Computed values

compound & symmetry & functional & remark & result \\
\hline
AuPd$_2$Sc$_3$ & P4/mmm & MACE-MPA-0 (machine-learned potential) & - & elastic modulus C$_{44}$ 40.12 GPa; Poisson's ratio (Voigt–Reuss–Hill average) 0.338; polycrystalline longitudinal elastic wave velocity v$_l$ 4.115 km/s; v$_t$ (polycrystal) 2.038 km/s; θ$_D$^el 256.5 K \\
HgMnMg$_2$Te$_4$ & P3m1 & DFT-PBEsol & not the ground state & elastic modulus C$_{44}$ 9.68 GPa; maximum spin magnetic moment on a single atom 4.387 Bohr magnetons; Poisson's ratio (Voigt–Reuss–Hill average) 0.367; polycrystalline longitudinal elastic wave velocity v$_l$ 3.259 km/s; v$_t$ (polycrystal) 1.496 km/s; θ$_D$^el 156.7 K \\
Hf2V4CN5 & P3m1 & PET-MAD-S 1.6 (machine-learned potential) & - & elastic modulus C$_{44}$ 177.2 GPa; Poisson's ratio (Voigt–Reuss–Hill average) 0.282; polycrystalline longitudinal elastic wave velocity v$_l$ 7.054 km/s; v$_t$ (polycrystal) 3.886 km/s; θ$_D$^el 604.4 K \\
GaZnRhIr & F$\bar{4}$3m & optB86b-vdW & - & elastic modulus C$_{44}$ 108.1 GPa; Poisson's ratio (Voigt–Reuss–Hill average) 0.310; polycrystalline longitudinal elastic wave velocity v$_l$ 5.109 km/s; v$_t$ (polycrystal) 2.678 km/s; θ$_D$^el 373.3 K \\
Ga$_2$AgY$_3$ & P4/mmm & PET-OMat-S (machine-learned potential) & - & elastic modulus C$_{44}$ 45.60 GPa; Poisson's ratio (Voigt–Reuss–Hill average) 0.321; polycrystalline longitudinal elastic wave velocity v$_l$ 4.009 km/s; v$_t$ (polycrystal) 2.060 km/s; θ$_D$^el 240.4 K \\
AlZrC$_2$ & P4/mmm & SevenNet-0 (machine-learned potential) & - & elastic modulus C$_{44}$ 104.2 GPa; Poisson's ratio (Voigt–Reuss–Hill average) 0.260; polycrystalline longitudinal elastic wave velocity v$_l$ 8.243 km/s; v$_t$ (polycrystal) 4.698 km/s; θ$_D$^el 678.7 K \\
LaYPdZn & F-43m & DFT-HSE06 & - & elastic modulus C$_{44}$ 15.45 GPa; Poisson's ratio (Voigt–Reuss–Hill average) 0.368; polycrystalline longitudinal elastic wave velocity v$_l$ 3.672 km/s; v$_t$ (polycrystal) 1.677 km/s; θ$_D$^el 194.5 K \\
InAuZr & P$\bar{6}$m2 & PET-OMAD-S (machine-learned potential) & - & elastic modulus C$_{44}$ 50.92 GPa; ω$_{max}$(Γ) of the simulation cell 195.0 cm⁻¹; Poisson's ratio (Voigt–Reuss–Hill average) 0.307; polycrystalline longitudinal elastic wave velocity v$_l$ 4.085 km/s; v$_t$ (polycrystal) 2.154 km/s; θ$_D$^el 265.2 K \\
Li$_8$SF$_6$ & R$\bar{3}$ & PET-MAD-S 1.6 (machine-learned potential) & - & elastic modulus C$_{44}$ 19.86 GPa; Poisson's ratio (Voigt–Reuss–Hill average) 0.297; polycrystalline longitudinal elastic wave velocity v$_l$ 6.097 km/s; v$_t$ (polycrystal) 3.274 km/s; θ$_D$^el 497.4 K \\
NiCuTe & F-43m & DFT-PBEsol & - & elastic modulus C$_{44}$ 28.31 GPa; Drude plasma energy ħω_p averaged over directions 5.683 eV; orientation-averaged ρλ product 9.834 10⁻¹⁶ Ω m²; Poisson's ratio (Voigt–Reuss–Hill average) 0.411; polycrystalline longitudinal elastic wave velocity v$_l$ 4.180 km/s; v$_t$ (polycrystal) 1.626 km/s \\
Zn$_3$Cd$_2$Se$_3$Te$_2$ & R3m & Stillinger-Weber (force field) & - & elastic modulus C$_{44}$ 23.25 GPa; Poisson's ratio (Voigt–Reuss–Hill average) 0.307; polycrystalline longitudinal elastic wave velocity v$_l$ 4.100 km/s; v$_t$ (polycrystal) 2.162 km/s; θ$_D$^el 240.4 K \\
Ga$_2$BaTe$_4$ & P4/nbm & PET-OMAD-S (machine-learned potential) & - & elastic modulus C$_{44}$ 13.56 GPa; ω$_{max}$(Γ) of the simulation cell 222.5 cm⁻¹; Poisson's ratio (Voigt–Reuss–Hill average) 0.256; polycrystalline longitudinal elastic wave velocity v$_l$ 2.706 km/s; v$_t$ (polycrystal) 1.549 km/s; θ$_D$^el 158.9 K \\
Cu$_2$SbTe & P$\bar{6}$m2 & MACE-MPA-0 (machine-learned potential) & - & elastic modulus C$_{44}$ 15.02 GPa; Poisson's ratio (Voigt–Reuss–Hill average) 0.397; polycrystalline longitudinal elastic wave velocity v$_l$ 3.389 km/s; v$_t$ (polycrystal) 1.399 km/s; θ$_D$^el 172.0 K \\
Co$_2$Ti$_2$Dy & I4/mmm & SevenNet-0 (machine-learned potential) & doubtful: it relaxed to a cell whose proportions differ from the given one's by over 8% & elastic modulus C$_{44}$ 36.65 GPa; Poisson's ratio (Voigt–Reuss–Hill average) 0.391; polycrystalline longitudinal elastic wave velocity v$_l$ 4.777 km/s; v$_t$ (polycrystal) 2.023 km/s; θ$_D$^el 266.1 K \\
PtIr$_2$Sc$_4$ & R$\bar{3}$m & MACE-MPA-0 (machine-learned potential) & - & elastic modulus C$_{44}$ 58.05 GPa; Poisson's ratio (Voigt–Reuss–Hill average) 0.335; polycrystalline longitudinal elastic wave velocity v$_l$ 4.441 km/s; v$_t$ (polycrystal) 2.213 km/s; θ$_D$^el 276.5 K \\
AlTaMoC & P6$_3$mc & PET-OMat-S (machine-learned potential) & - & elastic modulus C$_{44}$ 123.7 GPa; Poisson's ratio (Voigt–Reuss–Hill average) 0.261; polycrystalline longitudinal elastic wave velocity v$_l$ 5.781 km/s; v$_t$ (polycrystal) 3.289 km/s; θ$_D$^el 451.0 K \\